DFT results

CdGeAl2O5 (space group #156) by MS2 -> calculated band gap Eg 1.45 eV
C4Cl3CoO4Pb (space group #146) by rVV10 (remark: without LO-TO splitting) -> top zone-centre optical mode 2081 cm^-1
C8H4N2 (space group P21/c), at 1.5 GPa by non-SCC DFTB+LJ (tight binding) (remark: doubtful) -> effective mass of electrons 7.46 m0
AlZn3La (space group #107), at 2 GPa by DFT (r2SCAN) -> lattice parameter along the a axis 4.307 Å, length of lattice vector c 10.36 Å, theoretical density 6.256 g/cm³, average nearest-neighbor distance ⟨dNN⟩ 2.665 Å, d_min(Al–first shell) 2.491 Å, maximum first-shell bond length around aluminum 2.549 Å
Bi5As4Te (space group #71) by BEEF-vdW -> D(E) averaged from about 0.2 eV below to about 0.2 eV above EF 0.391 states/eV per atom
MnVBaP2 (space group #119), -1.5% biaxial strain in the (001) plane by DFT-PBEsol (remark: doubtful) -> cell volume per atom 18.3 A^3/atom
BiSnIn (space group #215), on the lattice of AuSnBi by DFT (r2SCAN) -> average nearest-neighbor distance ⟨dNN⟩ 2.941 Å, average In-site bond length (8 nearest neighbors) 2.981 Å
CClN (space group #107) by optB88-vdW (remark: doubtful) -> effective mass of electrons 1.28 m0
CdPb4Se5 (space group #139) by revTPSS -> ΔEf -0.55 eV per atom
Ni7Ta (space group #225), +3% uniaxial strain along [110] by PBEsol+SOC -> D(E) averaged from about 0.2 eV below to about 0.2 eV above EF 1.265 states/eV per atom, maximum atom-resolved spin moment 0.328 Bohr magnetons, largest magnitude of the atomic orbital moment μL 0.043 Bohr magnetons
WNb2TaTe8 (space group #44) by PET-OMAD-S (machine-learned potential) (remark: doubtful: it includes the strain energy of another functional's geometry) -> ΔEf -0.33 eV per atom
W4C3 (space group #166) by hybrid DFT (HSE06) -> bulk modulus 336 GPa